{"formula": "triclinic Ni3Al4O9", "sg": "P-1, triclinic", "xc": "r²SCAN", "ΔEf [eV/atom]": -2.48}
{"formula": "rhombohedral RbCrTe2", "sg": "R-3m, rhombohedral", "xc": "r2SCAN+rVV10", "remark": "the magnetic order is undecided", "maximum local magnetic moment [Bohr magnetons]": 3.25, "magnetic polarization J [T]": 0.29, "FM stabilisation energy against the most favourable competing order [meV per magnetic atom]": 0.0}